Simulation summary

Task: estimate the r2SCAN result for TaPd2 in Immm (+2.4% biaxial strain in the (001) plane).
Answer: longest distance from Ta to its first shell of neighbours 2.943 Å and strain normal to the (001) plane -1.900 %

Task: estimate the r2SCAN result for TaPt in Pmma (-1% uniaxial strain along [001]).
Answer: longest distance from Ta to its first shell of neighbours 2.951 Å and mean transverse strain 0.284 %

Task: estimate the r2SCAN result for TaB in Cmcm (-0.8% biaxial strain in the (001) plane).
Answer: longest distance from Ta to its first shell of neighbours 2.533 Å and strain normal to the (001) plane 0.451 %

Q: What does r2SCAN give for TaNbGe in No. 69?
A: The longest distance from Ta to its first shell of neighbours is 3.306 Å.

Task: estimate the r2SCAN result for Co₄ZrTaSi₄ in No. 65 (biaxially strained by -1.6% in the (001) plane).
Answer: longest distance from Ta to its first shell of neighbours 2.980 Å and strain normal to the (001) plane 0.971 %

Task: estimate the r2SCAN result for TaMo₅ in No. 10 (ε_[100] = +1%, uniaxial).
Answer: longest distance from Ta to its first shell of neighbours 2.775 Å and mean transverse strain -0.316 %

Task: estimate the r2SCAN result for wolframite InTaO₄ (ε_[010] = +1%, uniaxial).
Answer: longest distance from Ta to its first shell of neighbours 2.132 Å and mean transverse strain -0.318 %

Task: estimate the r2SCAN result for In₂TaNbO₈ in No. 3 (biaxially strained by +0.75% in the (010) plane).
Answer: longest distance from Ta to its first shell of neighbours 2.129 Å and strain normal to the (010) plane -0.772 %

Task: estimate the HSE06 result for FeTaO₄ in No. 119 (biaxially strained by -1.2% in the (001) plane).
Answer: longest distance from Ta to its first shell of neighbours 1.996 Å and strain normal to the (001) plane 1.749 %

Task: estimate the PBEsol result for Ta₂O₅ in No. 65.
Answer: longest distance from Ta to its first shell of neighbours 2.195 Å

Q: What does r2SCAN give for TaSi in Pnma (+0.5% uniaxial strain along [001])?
A: The longest distance from Ta to its first shell of neighbours is 2.691 Å and the mean transverse strain is -0.159 %.

Q: What does r2SCAN give for weberite-type La₃TaO₇ (ε_[100] = -1%, uniaxial)?
A: The longest distance from Ta to its first shell of neighbours is 2.006 Å and the mean transverse strain is 0.398 %.

Q: What does r2SCAN give for TaAu in No. 67?
A: The longest distance from Ta to its first shell of neighbours is 3.072 Å.

Q: What does r2SCAN give for TaNi₅ in No. 65 (biaxially strained by -0.75% in the (001) plane)?
A: The longest distance from Ta to its first shell of neighbours is 2.562 Å and the strain normal to the (001) plane is 0.864 %.